First-principles data

1. intermediate minimum on the potential energy surface for the gas-phase ligand exchange Ni(CH2CHCH2)2 + AlCl3 → Ni(CH2CHCH2)Cl + Al(CH2CHCH2)Cl2, singlet, with both the old and the new bonds: ωB97X-D3(BJ) Ni-C distance (bond that the reaction breaks) 2.11 Å, Ni-C Mayer bond order (bond that the reaction breaks) 0.86, Al-Cl distance (bond that the reaction breaks) 2.24 Å, Al-Cl Mayer bond order (bond that the reaction breaks) 0.71, Ni-Cl distance (bond that the reaction forms) 2.26 Å, Ni-Cl Mayer bond order (bond that the reaction forms) 0.53
2. gaseous Ni(CO)3(PF3)⁺, doublet, cation of: tricarbonyl(trifluorophosphine)nickel: ωB97X-D3(BJ) Ni-C distance (center to ligand) 1.965 Å, Ni-P distance 2.265 Å, C-Ni-C angle 118 degrees, C-Ni-P angle 99 degrees
3. the gas-phase ligand exchange Ni(EtCp)2 + AlH3 → NiH(EtCp) + AlH2(EtCp): ωB97X-D3(BJ) Ni-C distance (reacting bond in the first reactant) 2.18 Å, Ni-C Mayer bond order (reacting bond in the first reactant) 1.85, Hirshfeld charge on the Ni in the first reactant 0.22 e, Al-H distance (reacting bond in the second reactant) 1.59 Å, Al-H Mayer bond order (reacting bond in the second reactant) 0.95, Hirshfeld charge on the Al in the second reactant 0.49 e
4. the transition state of the gas-phase protolysis Ni(CH2CHCH2)2 + CH3OH → Ni(CH2CHCH2)(CH3O) + CH3CHCH2, singlet path: ωB97X-D3(BJ) Ni-C distance (breaking bond) 2.09 Å, Ni-C Mayer bond order (breaking bond) 0.77, H-O distance (breaking bond) 1.24 Å, H-O Mayer bond order (breaking bond) 0.38, Ni-O distance (forming bond) 1.87 Å, Ni-O Mayer bond order (forming bond) 0.48
5. gaseous NiMe⁺, triplet, cation of: methylnickel: ωB97X-D3(BJ) Ni-C distance 1.924 Å
6. gaseous Ni(CO)3(OH2)⁺, doublet, cation of: aquatricarbonylnickel: ωB97X-D3(BJ) Ni-C distance (center to ligand) 1.963 Å, Ni-O distance (center to ligand) 2.077 Å, smallest C-Ni-C angle 100 degrees, largest C-Ni-C angle 126 degrees, smallest C-Ni-O angle 99 degrees, largest C-Ni-O angle 137 degrees
7. the transition state of the gas-phase ligand exchange Ni(CH2CHCH2)Cp + SiH2Cl2 → NiHCp + SiHCl2CH2CHCH2, singlet path: ωB97X-D3(BJ) Ni-C distance (breaking bond) 2.09 Å, Ni-C Mayer bond order (breaking bond) 0.41, Si-H distance (breaking bond) 2.06 Å, Si-H Mayer bond order (breaking bond) 0.24, Ni-H distance (forming bond) 1.45 Å, Ni-H Mayer bond order (forming bond) 0.69
8. the transition state of the gas-phase protolysis Ni(CH2CHCH2)Cp + CH3OH → Ni(CH2CHCH2)(CH3O) + CpH, singlet path: ωB97X-D3(BJ) Ni-C distance (breaking bond) 2.23 Å, Ni-C Mayer bond order (breaking bond) 0.77, H-O distance (breaking bond) 1.39 Å, H-O Mayer bond order (breaking bond) 0.26, Ni-O distance (forming bond) 1.88 Å, Ni-O Mayer bond order (forming bond) 0.56
9. the product complex of the gas-phase protolysis Ni(CH2CHCH2)Cp + HCl → NiCpCl + CH3CHCH2, singlet: ωB97X-D3(BJ) Ni-C distance (bond that the reaction breaks) 2.04 Å, Ni-C Mayer bond order (bond that the reaction breaks) 1.18, H-Cl distance (bond that the reaction breaks) 4.54 Å, H-Cl Mayer bond order (bond that the reaction breaks) 0.00, Ni-Cl distance (bond that the reaction forms) 2.17 Å, Ni-Cl Mayer bond order (bond that the reaction forms) 0.87
10. gaseous Ni(CO)2(py)⁻, doublet, anion of: dicarbonyl(pyridine)nickel: ωB97X-D3(BJ) Ni-C distance (center to ligand) 1.753 Å, Ni-N distance 1.937 Å, C-Ni-C angle 117 degrees, smallest C-Ni-N angle 121 degrees, largest C-Ni-N angle 122 degrees
11. reactant complex of the gas-phase ligand exchange NiCp2 + AlCl3 → NiCpCl + AlCpCl2, multiplicity = 3: ωB97X-D3(BJ) Ni-C distance (bond that the reaction breaks) 2.20 Å, Ni-C Mayer bond order (bond that the reaction breaks) 1.48, Al-Cl distance (bond that the reaction breaks) 2.12 Å, Al-Cl Mayer bond order (bond that the reaction breaks) 1.11, Ni-Cl distance (bond that the reaction forms) 3.60 Å, Ni-Cl Mayer bond order (bond that the reaction forms) 0.02
12. transition state of the gas-phase ligand exchange Ni(CH2CHCH2)Cp + AlH(CH3)2 → NiHCp + Al(CH2CHCH2)(CH3)2, singlet pathway, elementary step 1 of 2: ωB97X-D3(BJ) (remark: spin-contaminated) Ni-C distance (bond that the reaction breaks) 1.96 Å, Ni-C Mayer bond order (bond that the reaction breaks) 1.79, Al-H distance (bond that the reaction breaks) 1.62 Å, Al-H Mayer bond order (bond that the reaction breaks) 0.79, Ni-H distance (bond that the reaction forms) 2.20 Å, Ni-H Mayer bond order (bond that the reaction forms) 0.14